First-principles data

Within PBEsol + transition-state theory with r2SCAN vibrations, complex of one Ru atom on an Al site and one Al vacancy in Ru2Al3 (I4/mmm) (remark: the same calculation in r2SCAN missed its lab check on diffusion in compounds; its lowest form is Ru vacancy plus 2 × Ru on Al's site; a lower path may exist; uses lower magnetic states in which it wasn't relaxed) is found to have a log₁₀ of the defect's own diffusivity parallel to c (cm²/s, not multiplied by defect concentration) at 300 °C of -23.7. Within r2SCAN + transition-state theory with r2SCAN vibrations, the silicon self-interstitial (Si(i)) in RhSi (rhodium monosilicide) (Pnma) (remark: this method missed its lab check on diffusion in compounds) is found to have a log₁₀ of the defect's own diffusivity parallel to c (cm²/s, not multiplied by defect concentration) at 300 °C of -6.3. Within RPBE + transition-state theory with r2SCAN vibrations, the Ni vacancy on Ni/Si-terminated δ-Ni2Si(001) (ideal cut, lowest-energy termination) (remark: the same calculation in r2SCAN missed its lab check on pure metals' adatoms; a lower path may exist; a lower form of the defect may exist; this ideal face wouldn't be stable in equilibrium) is found to have a log10[Dd (cm²/s)] across [010] at T = 300 °C of -12.4, a log10 of the surface-layer thickness–diffusivity product for mass transport (δD, cm^3 s^-1), 100 °C, across [010], at exact stoichiometry of -33.6, a log10 of the surface-layer thickness–diffusivity product for mass transport (δD, cm^3 s^-1), 300 °C, across [010], at exact stoichiometry of -24.6 and a log10 of the surface-layer thickness–diffusivity product for mass transport (δD, cm^3 s^-1), 400 °C, across [010], at exact stoichiometry of -22.1. Si_ad on Hf/Si-terminated Hf2Si(101) (CuAl2 prototype) (ideal cut, lowest-energy termination) was studied in PBEsol + transition-state theory with r2SCAN vibrations (remark: the same calculation in r2SCAN missed its lab check on pure metals' adatoms; this ideal face wouldn't be stable in equilibrium), where its decimal logarithm of the defect diffusivity in cm²/s for surface migration along [-1-11] at 300 °C equals -23.2.